Simulation summary

Hf2ZrSi2 (P4/mbm, #127), (2 0 1)-oriented surface / r2SCAN meta-GGA / specific surface energy: 2.04 J/m²
BaLaPt4 (F-43m, #216), (1 0 0)-oriented surface / r2SCAN meta-GGA / specific surface energy: 0.90 J/m²
Pb2AcBr2F5 (P4/nmm, #129), (0 0 1)-oriented surface / r2SCAN+rVV10 / specific surface energy: 0.20 J/m²
Ba24HgHf5O34(O2) (P1, #1), (1 0 -1)-oriented surface / r2SCAN meta-GGA (remark: may be polar) / specific surface energy: 0.76 J/m²
CdBeS2 (Pna2_1, #33), (3 2 0)-oriented surface / r2SCAN+rVV10 / specific surface energy: 0.63 J/m²
NbNi2Si2 (I4/mmm, #139), (1 1 2)-oriented surface, non-spin-polarized / r2SCAN meta-GGA / specific surface energy: 2.10 J/m²
YCuTe2 (P3m1, #156), (01-12)-oriented surface / r2SCAN+rVV10 / specific surface energy: 0.49 J/m²
Hf2Zr6N (P-3m1, #164), (10-10)-oriented surface / r2SCAN meta-GGA / specific surface energy: 1.92 J/m²
SO3 (P212121), (201) surface / r2SCAN meta-GGA / specific surface energy: 0.03 J/m²
Hf2Sb (I4/mmm, #139), (1 1 6)-oriented surface / DFT (PBEsol) / specific surface energy: 1.55 J/m²
silver selenate (Ag2SeO4) (Fddd, #70), (0 1 0)-oriented surface / r2SCAN meta-GGA / specific surface energy: 0.34 J/m²
C3Bi2Se2 (P-3m1, #164), (0001)-oriented surface / r2SCAN meta-GGA / specific surface energy: 0.05 J/m²
Sr8Zn4Ta3SbO20F4 (P1, #1), (1 1 0)-oriented surface / r2SCAN+rVV10 / specific surface energy: 1.24 J/m²
CsCuSnS3 (P4/mcc, #124), (2 0 1)-oriented surface / r2SCAN meta-GGA (remark: may be polar) / specific surface energy: 0.26 J/m²
Y2ThGeON4 (I4/mcm, #140), (1 1 1)-oriented surface / r2SCAN meta-GGA / specific surface energy: 1.57 J/m²
Pt3Ga2Te2 (R-3m, #166), (0001)-oriented surface / DFT (PBEsol) / specific surface energy: 0.35 J/m²
AgMgCdAlTe4 (I-4, #82), (1 0 2)-oriented surface / r2SCAN+rVV10 / specific surface energy: 0.44 J/m²
Tl3CdICl4 (C2/m), (60-1) surface / r2SCAN+rVV10 (remark: perhaps lowered by a distortion) / specific surface energy: 0.23 J/m²
ZrReSi (P-62m, #189), (10-11)-oriented surface / r2SCAN meta-GGA / specific surface energy: 2.86 J/m²
neodymium aluminate (NdAlO3) (Imma, #74), (1 3 0)-oriented surface / r2SCAN meta-GGA / specific surface energy: 1.71 J/m²
IrPt3Si2 (P-62m, #189), (10-11)-oriented surface / r2SCAN meta-GGA / specific surface energy: 1.53 J/m²
(CO2)(TeF6) (P-1), (010) surface / r2SCAN+rVV10 / specific surface energy: 0.11 J/m²
BeWO4 (P3121), (11-24) surface / r2SCAN meta-GGA (remark: perhaps lowered by a distortion) / specific surface energy: 0.55 J/m²
Mg3Zn12GeF32 (C2, #5), (0 1 1)-oriented surface / r2SCAN+rVV10 / specific surface energy: 0.74 J/m²